Relaxed structures from a DFT study of interstitial O near the interface of amorphous SiO2 on amorphous InGaZnO4 (model 2)

They can include metastable forms and reference structures, such as a clean host or a free molecule. Learned potentials proposed many of the starting structures, and made any amorphous part.

A periodic cell (Ga20In20O151Si35Zn20), relaxed in r2SCAN:
246
Lattice="11 0 0 0 11 0 0 0 26.7144" pbc="T T T"
In 8.094 5.757 0.086
In 0.045 9.073 0.129
Zn 8.949 1.087 0.213
O 6.966 1.392 0.23
O 3.571 9.124 0.16
Zn 10.746 3.284 0.616
O 7.13 3.921 0.563
O 6.575 7.027 0.744
O 6.919 9.599 0.994
O 9.793 10.587 1.031
Ga 2.591 10.58 1.118
Zn 2.767 7.661 1.285
O 9.907 7.918 1.481
Zn 6.094 0.303 1.553
O 9.449 2.384 1.747
Zn 2.332 2.625 1.697
Zn 10.879 6.258 1.701
O 3.96 6.273 1.751
O 1.515 9.206 1.821
O 4.231 0.062 1.885
O 0.891 4.141 1.949
O 1.604 0.92 2.111
O 8.958 5.377 2.098
In 8.587 9.231 2.345
Zn 10.523 0.775 2.465
In 7.888 3.493 2.63
In 5.717 6.709 2.657
O 1.337 6.773 2.93
O 3.443 3.392 2.985
O 6.542 1.977 3.27
In 2.828 5.338 3.269
O 7.441 7.703 3.472
Ga 4.458 10.225 3.545
Ga 1.478 8.52 3.625
O 8.872 10.879 3.573
O 6.753 5.111 3.679
O 3.428 8.721 3.733
O 6.287 10.267 3.721
In 0.101 3.668 3.833
Ga 8.563 6.087 3.82
Zn 4.749 2.417 3.989
Zn 1.869 0.804 4.202
O 0.151 1.676 4.228
O 9.185 4.12 4.415
O 3.787 0.654 4.506
Ga 7.292 0.711 4.481
O 4.419 6.295 4.466
O 0.842 10.011 4.585
O 9.864 6.928 4.743
O 1.548 4.667 5.101
Zn 6.857 8.716 5.123
Zn 10.043 0.152 5.156
Ga 5.732 5.168 5.338
O 1.718 7.785 5.548
Ga 3.651 7.764 5.478
O 8.594 1.418 5.647
O 4.558 3.663 5.574
O 4.988 9.075 5.925
O 8.234 9.645 6.132
O 6.136 1.006 6.211
Ga 2.768 3.639 6.151
In 0.172 6.372 6.205
O 6.601 6.767 6.162
O 2.377 1.824 6.336
In 9.031 3.298 6.436
O 7.031 4.254 6.416
Ga 1.042 9.496 6.443
In 4.235 0.148 6.525
O 10.961 0.007 6.909
O 3.913 6.757 7.057
O 2.649 9.897 7.249
Zn 7.838 0.426 7.301
Zn 6.14 2.721 7.271
O 9.512 5.299 7.254
Ga 7.702 5.831 7.342
Ga 0.879 1.501 7.426
O 10.893 3.045 7.424
Zn 5.53 7.802 7.481
O 10.835 8.365 7.481
Ga 9.009 8.868 7.577
O 2.812 4.152 7.905
O 8.025 2.291 8.138
O 1.036 6.114 8.214
Ga 2.94 5.989 8.379
O 8.168 7.441 8.378
O 4.392 0.636 8.59
Zn 10.983 4.508 8.718
O 8.35 10.156 8.798
Zn 3.314 2.526 8.868
O 5.383 3.076 9.005
O 1.647 1.437 9.102
O 7.156 5.269 9.082
O 5.388 8.773 9.052
Ga 0.631 7.843 9.245
In 3.502 9.73 9.165
O 2.544 7.769 9.563
Ga 8.576 2.711 9.822
O 4.143 5.773 9.817
Ga 8.694 6.181 9.818
Ga 5.624 4.658 9.925
Zn 9.812 10.584 10.029
O 0.481 9.594 10.053
O 9.936 1.519 10.182
O 9.456 4.39 10.187
O 10.306 7.076 10.25
In 7.022 8.952 10.284
In 5.252 1.346 10.428
Ga 0.67 1.998 10.527
O 3.668 2.652 10.846
O 1.017 3.824 10.823
O 7.327 2.159 11.098
Ga 3.681 7.098 11.132
O 3.477 10.608 11.057
O 7.863 7.13 11.185
O 6.083 10.629 11.309
O 8.717 9.74 11.527
Ga 2.715 3.928 11.652
O 5.878 4.744 11.76
In 1.559 10.124 11.752
Zn 10.552 4.681 11.922
O 5.29 7.87 11.862
O 0.897 1.109 12.105
O 2.962 5.697 12.233
In 9.645 7.95 12.253
O 2.699 8.279 12.286
In 7.635 0.404 12.427
Zn 6.911 3.395 12.666
In 4.4 9.656 12.742
In 6.673 6.42 12.769
O 10.763 6.305 12.862
Zn 1.452 7.052 13.164
O 0.3 9.062 13.312
O 2.577 3.425 13.423
O 6.207 1.825 13.479
O 8.065 4.736 13.537
O 10.328 3.465 13.605
O 8.997 0.716 13.844
O 8.155 7.573 13.838
O 2.441 10.495 13.806
In 0.938 2.106 13.892
In 3.464 5.081 14.25
O 5.607 10.464 14.19
O 5.274 6.223 14.413
Si 1.141 9.853 14.493
Si 9.164 4.096 14.575
Si 5.622 0.983 14.744
O 0.173 0.068 15.011
O 2.164 6.502 15.062
Si 9.53 10.975 15.141
O 4.161 1.55 15.174
O 8.975 9.485 15.335
O 8.297 3.021 15.431
Si 8.167 8.101 15.364
O 4.025 8.229 15.64
O 1.64 2.477 15.732
O 9.85 5.011 15.75
Si 5.301 7.233 15.717
O 6.603 8.145 15.814
O 1.441 8.913 15.769
O 6.592 1.146 16.049
Si 3.175 2.404 16.103
O 3.88 3.98 16.146
Si 2.516 7.75 16.05
O 9.186 0.773 16.493
Si 7.986 1.847 16.489
O 8.869 7.231 16.514
O 5.107 6.21 16.961
Si 9.402 5.827 17.08
Si 4.675 4.724 17.412
O 3.205 1.877 17.616
O 2.53 7.441 17.623
O 5.946 3.86 17.81
O 8.245 5.059 17.911
O 7.996 2.405 18.004
O 10.564 6.15 18.162
O 0.764 0.722 18.381
Si 7.412 3.814 18.503
Si 2.046 1.712 18.724
O 3.692 4.785 18.664
O 1.446 3.152 19.157
Si 2.583 7.861 19.184
O 9.903 9.697 19.271
O 2.991 9.405 19.403
Si 10.878 10.995 19.547
Si 10.874 6.49 19.722
O 1.15 7.47 19.799
O 2.922 1.036 19.912
O 3.667 7.003 20.003
O 7.358 3.841 20.11
Si 3.831 5.413 20.158
O 9.926 1.074 20.317
O 0.153 5.065 20.476
O 9.722 7.362 20.481
Si 2.592 10.563 20.477
Si 1.301 3.913 20.578
Si 9.33 8.932 20.636
O 0.995 10.482 20.619
O 5.276 5.23 20.787
O 2.674 4.676 21.006
O 7.744 8.99 21.024
Si 6.544 4.444 21.376
O 1.051 2.715 21.643
Si 9.419 0.55 21.776
O 9.871 9.947 21.844
O 7.801 0.49 21.911
O 3.269 10.425 21.903
O 7.467 5.468 22.186
O 5.962 3.258 22.3
Si 7.291 9.964 22.278
O 5.703 9.806 22.39
O 10.081 1.508 22.895
Si 4.428 10.582 22.994
Si 0.544 2.186 23.074
O 4.897 1.091 23.294
O 9.757 5.046 23.333
O 8.838 7.395 23.435
Si 8.338 5.853 23.493
Si 5.345 2.595 23.616
O 7.918 9.727 23.764
O 1.413 1.146 23.979
O 0.666 3.487 24.017
O 3.981 3.325 24.171
Si 0.005 4.902 24.294
O 1.116 6.058 24.258
O 3.832 9.942 24.341
Si 8.909 8.644 24.465
O 6.457 2.718 24.798
O 7.586 5.475 24.837
O 3.386 7.357 24.872
O 10.348 9.154 24.909
Si 2.206 6.394 25.429
Si 4.065 8.75 25.395
O 5.671 8.569 25.467
Si 1.197 1.224 25.602
Si 3.467 3.477 25.694
O 10.517 4.642 25.89
O 2.842 4.946 25.914
O 8.177 8.164 25.867
O 10.739 1.775 26.061
O 2.314 2.377 26.202
O 1.556 10.806 26.268
Si 6.325 2.806 26.416
O 10.157 5.963 26.436
O 1.452 7.146 26.639
Si 6.765 8.417 26.62
O 4.713 3.066 26.682

A periodic cell (Ga20In20O151Si35Zn20), relaxed in r2SCAN:
246
Lattice="11 0 0 0 11 0 0 0 26.7144" pbc="T T T"
O 1.626 6.936 0.008
O 6.872 1.338 0.066
O 0.168 7.09 0.09
O 3.533 9.046 0.127
Zn 8.845 1.178 0.212
In 10.849 9.233 0.208
Zn 10.6 3.317 0.533
O 7.159 3.858 0.547
Zn 5.652 0.07 0.708
O 6.71 6.882 0.802
O 6.71 9.491 0.857
O 9.526 10.602 1.026
Ga 2.474 10.486 1.078
Zn 2.869 7.742 1.637
O 4.112 0.172 1.714
O 9.341 2.446 1.726
Zn 2.292 2.531 1.664
Zn 0.08 5.9 1.667
O 3.905 6.091 1.686
O 1.38 9.139 1.79
O 0.852 4.036 1.891
O 1.461 0.845 2.019
O 9.113 5.543 1.96
O 9.868 8.242 2.349
In 8.188 9.616 2.44
Zn 10.417 0.886 2.483
In 5.59 6.83 2.66
In 7.928 3.674 2.796
O 1.345 6.715 2.896
O 3.229 3.245 3.118
O 4.179 8.509 3.062
In 2.873 5.282 3.3
Ga 8.949 6.84 3.332
Ga 4.647 10.225 3.331
O 6.574 2.202 3.481
O 6.592 5.143 3.524
O 7.385 7.835 3.459
Ga 0.469 8.301 3.476
O 8.912 0.141 3.594
O 6.441 10.369 3.721
In 0.252 3.57 3.899
Zn 1.854 0.542 4.02
Zn 4.731 2.424 3.967
O 0.27 1.591 4.285
O 3.761 0.473 4.383
O 9.349 4.064 4.398
Ga 7.311 0.878 4.54
O 4.348 6.238 4.526
O 0.705 9.849 4.528
O 10.226 7.12 4.633
Zn 10.049 0.129 5.209
O 1.601 4.669 5.161
Ga 5.818 5.155 5.236
Zn 6.816 8.742 5.182
O 4.623 3.65 5.592
Ga 3.655 7.656 5.559
O 1.81 7.755 5.603
O 8.637 1.411 5.774
O 4.917 9.038 5.835
O 6.617 6.786 6.13
O 8.305 9.614 6.082
O 6.138 0.999 6.228
Ga 2.854 3.633 6.187
In 0.285 6.329 6.248
O 7.105 4.267 6.349
O 2.528 1.808 6.412
In 9.107 3.322 6.427
Ga 1.1 9.427 6.393
In 4.211 0.162 6.466
O 0.059 10.97 6.888
Zn 6.157 2.771 7.229
O 9.576 5.337 7.169
O 3.979 6.729 7.15
O 2.671 9.908 7.244
Ga 7.751 5.845 7.277
Zn 7.843 0.464 7.359
Ga 0.957 1.469 7.407
O 10.971 3.03 7.425
Zn 5.584 7.78 7.489
O 10.881 8.342 7.482
Ga 9.062 8.877 7.555
O 2.821 4.144 7.943
O 8.035 2.352 8.153
O 1.076 6.102 8.282
O 8.214 7.441 8.336
Ga 2.972 5.969 8.436
O 4.436 0.634 8.577
Zn 0.101 4.449 8.768
O 8.382 10.162 8.777
Zn 3.343 2.486 8.853
O 5.407 3.097 8.982
O 7.187 5.288 9.031
O 5.441 8.806 9.017
O 1.673 1.404 9.112
In 3.543 9.743 9.148
Ga 0.658 7.853 9.257
O 2.575 7.792 9.6
Ga 8.598 2.738 9.83
Ga 8.717 6.197 9.786
Ga 5.667 4.674 9.902
O 4.161 5.764 9.869
Zn 9.826 10.601 10.031
O 0.48 9.594 10.071
O 9.951 1.534 10.181
O 9.489 4.412 10.172
O 10.321 7.091 10.254
In 7.039 8.97 10.288
In 5.301 1.368 10.397
Ga 0.693 1.986 10.521
O 3.695 2.642 10.84
O 1.044 3.823 10.801
O 7.351 2.171 11.109
O 3.492 10.591 11.053
Ga 3.688 7.111 11.161
O 7.875 7.14 11.159
O 6.097 10.647 11.308
O 8.725 9.756 11.525
Ga 2.753 3.929 11.637
O 5.924 4.753 11.738
In 1.581 10.121 11.748
Zn 10.577 4.696 11.91
O 5.308 7.888 11.859
O 0.905 1.105 12.103
O 2.962 5.698 12.247
In 9.663 7.96 12.231
O 2.72 8.282 12.335
In 7.639 0.416 12.439
Zn 6.924 3.406 12.674
In 4.417 9.675 12.744
In 6.691 6.431 12.753
O 10.776 6.312 12.865
Zn 1.458 7.061 13.192
O 0.307 9.073 13.312
O 2.602 3.417 13.411
O 6.2 1.849 13.495
O 8.088 4.75 13.532
O 10.353 3.475 13.597
O 9.003 0.742 13.849
O 8.166 7.593 13.818
O 2.445 10.524 13.807
In 0.962 2.107 13.883
O 5.628 10.479 14.193
In 3.462 5.08 14.255
O 5.282 6.218 14.403
Si 1.149 9.867 14.489
Si 9.187 4.106 14.564
Si 5.629 0.996 14.757
O 0.177 0.075 15.015
O 2.178 6.501 15.1
Si 9.536 10.993 15.143
O 4.166 1.53 15.222
Si 8.178 8.114 15.347
O 8.961 9.511 15.331
O 8.315 3.036 15.422
O 4.043 8.237 15.628
O 1.645 2.479 15.731
O 9.872 5.016 15.745
Si 5.309 7.229 15.704
O 6.618 8.13 15.811
O 1.456 8.925 15.761
O 6.606 1.163 16.056
Si 3.172 2.403 16.126
Si 2.535 7.771 16.058
O 3.886 3.974 16.15
O 9.199 0.793 16.499
Si 8 1.868 16.485
O 8.907 7.253 16.488
O 5.097 6.213 16.953
Si 9.41 5.843 17.062
Si 4.655 4.735 17.418
O 2.559 7.518 17.643
O 3.178 1.912 17.655
O 5.92 3.882 17.862
O 8.225 5.093 17.874
O 8 2.441 17.995
O 10.561 6.153 18.161
O 0.756 0.735 18.419
Si 7.413 3.847 18.494
O 3.632 4.816 18.642
Si 2.029 1.733 18.769
O 1.404 3.152 19.23
Si 2.581 7.897 19.212
O 9.904 9.709 19.289
O 2.988 9.432 19.497
Si 10.862 0.013 19.579
Si 10.866 6.509 19.716
O 1.137 7.498 19.793
O 2.904 1.063 19.963
O 3.649 7.014 20.027
O 7.398 3.883 20.104
Si 3.795 5.42 20.143
O 9.889 1.077 20.345
O 0.131 5.102 20.495
O 9.71 7.369 20.477
Si 2.565 10.599 20.548
Si 1.263 3.945 20.632
Si 9.318 8.933 20.636
O 5.251 5.199 20.731
O 0.967 10.516 20.672
O 2.655 4.693 21.024
O 7.726 8.965 20.993
Si 6.527 4.456 21.344
O 0.976 2.812 21.75
Si 9.366 0.544 21.794
O 7.748 0.454 21.916
O 9.823 9.94 21.869
O 3.213 10.499 21.998
O 5.956 3.241 22.245
O 7.385 5.534 22.163
Si 7.237 9.919 22.24
O 5.645 9.742 22.276
O 9.989 1.518 22.919
Si 4.455 10.545 23.003
Si 0.433 2.228 23.143
O 5.051 1.006 23.342
O 9.611 4.975 23.38
O 8.9 7.401 23.439
Si 8.268 5.899 23.464
Si 5.38 2.562 23.572
O 7.778 9.648 23.759
O 1.333 1.154 23.976
O 3.949 3.172 24.104
O 0.478 3.454 24.188
O 0.909 5.974 24.384
O 3.945 9.872 24.373
Si 10.738 4.838 24.503
Si 8.875 8.666 24.459
O 6.467 2.838 24.75
O 7.446 5.634 24.801
O 3.255 7.303 24.777
O 10.244 9.314 24.93
Si 2.187 6.232 25.321
Si 4.034 8.617 25.381
O 5.612 8.24 25.46
Si 1.127 1.176 25.597
Si 3.451 3.345 25.627
O 2.857 4.83 25.774
O 8.225 8.112 25.898
O 10.093 4.744 26.005
O 10.688 1.71 26.111
O 2.298 2.282 26.191
O 1.473 10.729 26.213
Si 6.313 2.826 26.37
O 4.694 3.007 26.635
Si 6.749 8.199 26.586
In 8.187 5.585 26.691

A periodic cell (Ga20In20O151Si35Zn20, charge +1, net moment 1 μB), relaxed in r2SCAN:
246
Lattice="11 0 0 0 11 0 0 0 26.7144" pbc="T T T"
In 8.414 5.755 0.062
O 3.42 9.035 0.077
In 10.772 9.318 0.066
O 7.067 1.388 0.188
Zn 9.052 1.279 0.26
O 7.304 3.907 0.509
Zn 10.775 3.601 0.625
O 6.75 6.878 0.757
Zn 5.898 0.158 0.978
O 6.762 9.448 0.987
Ga 2.51 10.522 1.1
O 9.637 10.692 1.149
Zn 2.69 7.647 1.305
O 9.707 7.971 1.37
O 3.953 6.286 1.682
O 4.221 0.006 1.766
Zn 2.39 2.542 1.756
O 1.423 9.175 1.814
O 9.598 2.522 1.855
O 1.087 4.083 2.019
O 9.09 5.394 2.09
O 1.637 0.859 2.19
Zn 10.653 6.704 2.411
In 8.411 9.293 2.391
Zn 10.573 0.822 2.513
In 7.894 3.474 2.61
In 5.722 6.671 2.594
O 3.61 3.376 2.909
O 1.471 6.861 2.937
In 2.825 5.261 3.17
O 6.62 2.037 3.405
O 7.44 7.659 3.504
Ga 4.566 10.278 3.461
O 6.749 5.087 3.643
O 8.934 10.896 3.638
Ga 1.6 8.623 3.653
O 3.512 8.785 3.71
In 0.043 3.654 3.765
O 6.377 10.218 3.761
Ga 8.484 6.011 3.856
Zn 4.822 2.434 4.025
Zn 1.924 0.867 4.309
O 0.165 1.688 4.284
O 9.145 4.115 4.418
O 4.428 6.279 4.406
O 10.048 6.793 4.448
O 3.878 0.651 4.49
Ga 7.325 0.712 4.51
O 0.877 10.052 4.636
O 1.538 4.668 5.061
Zn 10.088 0.121 5.194
Zn 6.866 8.694 5.164
Ga 5.716 5.167 5.335
Ga 3.704 7.735 5.447
O 1.773 7.813 5.541
O 4.556 3.669 5.602
O 8.659 1.368 5.717
O 5.014 9.04 5.963
Ga 2.751 3.656 6.134
In 0.229 6.356 6.143
O 6.62 6.752 6.14
O 8.307 9.594 6.114
O 6.202 0.984 6.232
O 2.355 1.83 6.266
In 9.055 3.308 6.444
O 7.038 4.246 6.399
In 4.308 0.094 6.517
Ga 1.082 9.497 6.482
O 10.983 0.013 6.936
O 3.955 6.694 7.018
O 9.533 5.35 7.116
Zn 6.152 2.725 7.271
Ga 7.72 5.823 7.331
O 2.682 9.92 7.265
Zn 7.873 0.419 7.354
Ga 0.895 1.527 7.42
O 10.899 3.065 7.449
Zn 5.537 7.763 7.508
O 10.86 8.351 7.454
Ga 9.034 8.855 7.601
O 2.79 4.139 7.899
O 8.024 2.313 8.143
O 1.059 6.12 8.186
Ga 2.961 5.986 8.368
O 8.181 7.422 8.369
O 4.432 0.645 8.577
Zn 0.083 4.501 8.762
O 8.367 10.146 8.805
Zn 3.352 2.532 8.862
O 5.389 3.089 8.997
O 1.687 1.453 9.081
O 7.188 5.249 9.068
O 5.407 8.774 9.053
Ga 0.654 7.843 9.24
In 3.526 9.745 9.181
O 2.568 7.77 9.543
Ga 8.6 2.719 9.832
O 4.165 5.782 9.805
Ga 8.71 6.183 9.822
Ga 5.648 4.67 9.925
O 0.499 9.601 10.041
O 9.969 1.524 10.141
Zn 9.818 10.585 10.06
O 9.489 4.399 10.163
O 10.319 7.087 10.235
In 7.01 8.943 10.329
In 5.269 1.351 10.443
Ga 0.7 2.001 10.512
O 3.687 2.667 10.837
O 1.043 3.839 10.784
O 7.344 2.159 11.098
Ga 3.7 7.103 11.136
O 3.49 10.626 11.063
O 7.876 7.123 11.187
O 6.088 10.635 11.321
O 8.718 9.743 11.541
Ga 2.735 3.947 11.649
O 5.896 4.753 11.752
In 1.567 10.129 11.753
Zn 10.575 4.686 11.919
O 5.311 7.887 11.86
O 0.914 1.12 12.091
O 2.987 5.708 12.238
In 9.656 7.953 12.261
O 2.716 8.29 12.277
In 7.615 0.4 12.471
Zn 6.923 3.402 12.669
O 10.795 6.317 12.842
In 6.684 6.421 12.785
In 4.399 9.666 12.768
Zn 1.472 7.074 13.193
O 0.316 9.065 13.315
O 2.581 3.435 13.411
O 6.179 1.853 13.482
O 8.088 4.754 13.503
O 10.344 3.481 13.586
O 9.019 0.767 13.829
O 8.164 7.591 13.835
O 2.447 10.506 13.802
In 0.945 2.113 13.887
O 5.633 10.492 14.19
In 3.457 5.085 14.276
O 5.276 6.225 14.419
Si 1.148 9.866 14.499
Si 9.178 4.118 14.556
Si 5.619 1.01 14.763
O 0.175 0.083 15.001
Si 9.53 0.018 15.135
O 2.177 6.525 15.092
O 4.154 1.54 15.222
O 8.934 9.542 15.306
O 8.299 3.053 15.409
Si 8.179 8.13 15.361
O 4.041 8.247 15.637
O 1.639 2.494 15.724
O 9.861 5.042 15.719
Si 5.304 7.233 15.727
O 6.62 8.124 15.829
O 1.454 8.936 15.776
O 6.604 1.187 16.053
Si 3.162 2.412 16.135
Si 2.534 7.781 16.08
O 3.878 3.982 16.163
O 9.197 0.823 16.486
Si 7.995 1.897 16.491
O 8.944 7.29 16.491
O 5.075 6.218 16.97
Si 9.417 5.861 17.051
Si 4.648 4.736 17.442
O 3.157 1.924 17.66
O 2.558 7.52 17.66
O 8.211 5.127 17.844
O 5.925 3.893 17.867
O 8.009 2.478 17.996
O 10.579 6.128 18.144
O 0.739 0.724 18.368
Si 7.418 3.886 18.5
O 3.641 4.793 18.676
Si 1.996 1.727 18.762
O 1.365 3.133 19.248
Si 2.57 7.879 19.241
O 9.858 9.698 19.209
O 2.987 9.408 19.545
Si 10.826 10.994 19.511
Si 10.848 6.496 19.707
O 1.114 7.489 19.799
O 2.863 1.045 19.948
O 7.418 3.963 20.109
O 3.628 6.983 20.052
Si 3.786 5.391 20.185
O 9.866 1.071 20.272
O 9.656 7.356 20.411
O 0.11 5.096 20.497
Si 9.245 8.918 20.545
Si 2.51 10.593 20.55
O 0.91 10.485 20.616
Si 1.232 3.93 20.651
O 5.234 5.182 20.805
O 7.642 8.968 20.861
O 2.634 4.659 21.041
Si 6.553 4.478 21.383
O 7.682 0.471 21.749
Si 9.306 0.52 21.7
O 0.932 2.814 21.787
O 9.735 9.914 21.787
O 3.089 10.572 22.034
O 5.521 9.81 22.084
Si 7.121 9.955 22.071
O 7.385 5.542 22.247
O 6.04 3.215 22.258
O 9.941 1.429 22.866
Si 4.397 10.572 22.953
Si 0.35 2.176 23.142
O 5.041 1.002 23.348
O 9.718 5.174 23.355
O 8.844 7.53 23.392
Si 8.317 5.99 23.496
Si 5.462 2.535 23.58
O 7.59 9.713 23.616
O 1.293 1.173 24.024
O 4.079 3.217 24.154
O 0.229 3.35 24.222
O 1.193 5.704 24.21
O 3.927 9.851 24.314
Si 8.738 8.833 24.356
Si 10.815 4.866 24.465
O 6.588 2.745 24.748
O 3.338 7.256 24.776
O 10.03 9.627 24.844
O 7.616 5.671 24.892
Si 2.313 6.129 25.266
Si 4.012 8.633 25.352
O 5.582 8.326 25.528
Si 1.176 1.277 25.647
Si 3.6 3.341 25.685
O 0.816 7.754 25.81
O 8.145 8.253 25.793
O 3.036 4.832 25.91
O 10.297 4.974 26.025
O 2.42 2.3 26.205
O 10.812 1.879 26.283
O 1.456 10.825 26.294
Si 6.466 2.825 26.362
O 1.481 6.759 26.608
Si 6.754 8.247 26.598
O 4.854 2.968 26.666

A periodic cell (Ga20In20O151Si35Zn20, charge +1, net moment 1 μB), relaxed in r2SCAN:
246
Lattice="11 0 0 0 11 0 0 0 26.7144" pbc="T T T"
In 8.298 5.688 0.05
O 6.987 1.391 0.146
O 3.455 9.07 0.114
Zn 8.99 1.269 0.227
In 10.867 9.286 0.177
O 7.208 3.897 0.535
O 0.791 5.978 0.533
Zn 10.736 3.538 0.662
O 6.681 6.874 0.742
O 6.765 9.455 0.934
Zn 5.895 0.162 1.037
Ga 2.507 10.576 1.126
O 9.623 10.687 1.073
O 9.756 7.994 1.416
Zn 2.868 7.755 1.47
O 3.954 6.237 1.667
O 4.203 0.042 1.796
Zn 2.371 2.536 1.793
O 9.508 2.473 1.802
O 1.427 9.184 1.792
O 1.024 4.016 2.085
O 9.032 5.383 2.06
O 1.585 0.866 2.184
Zn 10.671 6.63 2.377
In 8.405 9.297 2.367
Zn 10.48 0.817 2.526
In 7.861 3.456 2.626
In 5.719 6.636 2.604
O 3.614 3.381 2.897
O 1.5 6.871 2.959
In 2.814 5.249 3.193
O 6.575 2.006 3.374
O 7.436 7.647 3.482
Ga 4.541 10.267 3.486
O 3.493 8.749 3.607
O 8.9 10.877 3.612
O 6.731 5.073 3.66
Ga 1.562 8.61 3.68
O 6.353 10.209 3.737
Ga 8.479 6.003 3.84
In 0.04 3.654 3.872
Zn 4.795 2.416 4.039
Zn 1.879 0.85 4.314
O 0.127 1.671 4.282
O 9.109 4.106 4.408
O 4.412 6.273 4.4
O 10.069 6.744 4.418
O 3.83 0.638 4.493
Ga 7.315 0.705 4.496
O 0.883 10.045 4.636
O 1.539 4.671 5.087
Zn 6.848 8.692 5.141
Zn 10.037 0.13 5.211
Ga 5.693 5.161 5.352
Ga 3.679 7.711 5.445
O 1.767 7.81 5.549
O 4.524 3.667 5.595
O 8.604 1.405 5.695
O 4.964 9.036 5.908
O 6.604 6.762 6.131
O 8.275 9.593 6.105
O 6.153 0.976 6.228
Ga 2.737 3.644 6.164
In 0.201 6.366 6.163
O 2.328 1.823 6.276
O 6.998 4.25 6.42
In 4.268 0.104 6.525
In 9.013 3.303 6.46
Ga 1.059 9.511 6.491
O 10.959 0.001 6.955
O 3.951 6.67 7.01
O 9.502 5.353 7.098
Zn 7.85 0.43 7.333
Zn 6.139 2.704 7.287
Ga 7.696 5.831 7.332
O 2.666 9.908 7.271
Ga 0.862 1.518 7.43
O 10.887 3.073 7.431
O 10.837 8.339 7.438
Zn 5.517 7.775 7.484
Ga 9.012 8.861 7.59
O 2.767 4.136 7.924
O 8.019 2.307 8.154
O 1.044 6.116 8.187
Ga 2.952 5.987 8.372
O 8.168 7.428 8.369
O 4.406 0.646 8.585
Zn 0.103 4.476 8.777
O 8.352 10.153 8.792
Zn 3.33 2.519 8.877
O 5.376 3.084 9.008
O 5.398 8.783 9.028
O 1.658 1.446 9.087
O 7.182 5.251 9.071
Ga 0.643 7.838 9.234
In 3.515 9.743 9.183
O 2.559 7.76 9.531
Ga 8.59 2.719 9.834
O 4.168 5.786 9.797
Ga 8.706 6.18 9.816
Ga 5.643 4.664 9.924
O 0.492 9.596 10.026
Zn 9.811 10.584 10.037
O 9.953 1.52 10.157
O 9.484 4.398 10.162
O 10.312 7.086 10.233
In 7.005 8.945 10.306
In 5.265 1.359 10.439
Ga 0.685 1.99 10.524
O 1.028 3.833 10.783
O 3.664 2.642 10.853
O 7.338 2.162 11.104
Ga 3.695 7.095 11.127
O 3.477 10.615 11.064
O 7.868 7.125 11.178
O 6.081 10.634 11.305
O 8.713 9.741 11.524
Ga 2.721 3.93 11.649
In 1.555 10.122 11.744
O 5.886 4.748 11.753
O 5.302 7.884 11.847
Zn 10.558 4.68 11.918
O 0.903 1.111 12.102
O 2.978 5.696 12.223
In 9.646 7.953 12.251
O 2.702 8.276 12.265
In 7.617 0.398 12.449
Zn 6.915 3.4 12.672
O 10.775 6.31 12.841
In 6.68 6.421 12.771
In 4.39 9.659 12.757
Zn 1.46 7.055 13.165
O 0.302 9.066 13.3
O 2.558 3.436 13.417
O 6.181 1.841 13.476
O 8.079 4.752 13.51
O 10.335 3.475 13.591
O 9.007 0.749 13.826
O 8.156 7.587 13.829
O 2.445 10.489 13.796
In 0.934 2.108 13.896
O 5.626 10.476 14.179
In 3.461 5.08 14.254
O 5.273 6.227 14.404
Si 1.14 9.857 14.485
Si 9.17 4.114 14.559
Si 5.617 0.994 14.75
O 0.173 0.076 14.994
Si 9.528 0.003 15.129
O 2.17 6.512 15.063
O 4.152 1.529 15.204
O 8.947 9.523 15.312
O 8.291 3.045 15.409
Si 8.17 8.122 15.355
O 4.03 8.242 15.619
O 1.639 2.472 15.735
O 9.856 5.031 15.728
Si 5.299 7.236 15.71
O 6.609 8.135 15.816
O 1.437 8.919 15.759
O 6.6 1.165 16.043
Si 2.522 7.767 16.047
Si 3.169 2.403 16.121
O 3.882 3.975 16.14
O 9.197 0.81 16.479
Si 7.989 1.877 16.478
O 8.913 7.271 16.493
O 5.083 6.215 16.951
Si 9.407 5.852 17.056
Si 4.649 4.734 17.415
O 3.191 1.919 17.65
O 2.543 7.487 17.623
O 5.918 3.885 17.853
O 8.216 5.103 17.857
O 7.995 2.449 17.987
O 10.563 6.143 18.152
O 0.771 0.737 18.403
Si 7.411 3.858 18.486
O 3.63 4.808 18.641
Si 2.042 1.734 18.763
O 1.415 3.149 19.23
Si 2.579 7.886 19.19
O 9.908 9.72 19.268
O 2.988 9.425 19.447
Si 10.878 0.015 19.563
Si 10.866 6.504 19.709
O 1.14 7.489 19.785
O 2.92 1.056 19.95
O 3.655 7.015 20.007
O 7.406 3.908 20.096
Si 3.796 5.421 20.138
O 9.92 1.09 20.335
O 0.13 5.097 20.492
O 9.709 7.375 20.457
Si 2.581 10.583 20.513
Si 1.269 3.946 20.629
Si 9.323 8.941 20.613
O 5.248 5.2 20.733
O 0.984 10.505 20.651
O 2.654 4.705 21.024
O 7.733 8.984 20.982
Si 6.529 4.461 21.339
Si 9.39 0.551 21.778
O 1 2.807 21.752
O 9.84 9.946 21.845
O 7.769 0.478 21.893
O 3.246 10.457 21.954
O 5.977 3.237 22.237
O 7.36 5.524 22.201
Si 7.27 9.944 22.234
O 5.683 9.746 22.34
O 10.022 1.501 22.922
Si 4.458 10.565 22.985
Si 0.458 2.224 23.143
O 5.019 1.038 23.303
O 9.619 4.966 23.36
O 8.881 7.384 23.41
Si 8.266 5.877 23.486
Si 5.405 2.569 23.565
O 7.874 9.699 23.736
O 1.351 1.178 24.023
O 4.006 3.23 24.124
O 0.498 3.462 24.179
O 0.937 5.965 24.34
Si 8.892 8.641 24.428
O 3.905 9.945 24.37
Si 10.75 4.838 24.472
O 6.517 2.779 24.74
O 3.198 7.397 24.767
O 7.517 5.61 24.865
O 10.325 9.146 24.92
Si 2.222 6.237 25.252
Si 4.007 8.699 25.367
O 5.569 8.316 25.483
Si 1.167 1.287 25.643
Si 3.52 3.395 25.649
O 2.936 4.902 25.786
O 8.161 8.144 25.823
O 10.127 4.815 25.989
O 10.764 1.878 26.19
O 2.365 2.351 26.217
O 1.468 10.835 26.294
Si 6.38 2.837 26.355
O 4.772 3.049 26.637
O 1.466 6.987 26.627
Si 6.736 8.234 26.575
